DFT results

HSE06 (relaxed in HSE06) run on F on O's site in amorphous In-Ga-Zn oxide (In:Ga:Zn = 4:2:3), at an O site originally bonded to Ga at 1.80 Å, Zn at 1.89 Å, In at 2.14 Å (remark: a learned potential made the glass; not checked against measurements; one site in one model) finished: reaction energy of filling the O vacancy (negative if favourable) (from ½F2, charge 0 when empty and +1 when filled, Fermi level at the conduction band minimum) = -4.04 eV
HSE06 (relaxed in HSE06) run on F_O defect in a-In-Ga-O (In/Ga = 3/1), oxygen site, original nearest neighbors: Ga 2.01 Å, In 2.07 Å, In 2.08 Å, In 2.28 Å (remark: a learned potential made the glass; not checked against measurements; one site in one model) finished: reaction energy of filling the O vacancy (negative if favourable) (from ½F2, charge 0 when empty and +1 when filled, Fermi level at the conduction band minimum) = -3.91 eV, reaction energy of filling the O vacancy (negative if favourable) (from ½F2, charge +2 when empty and +1 when filled, Fermi level at the conduction band minimum) = -3.40 eV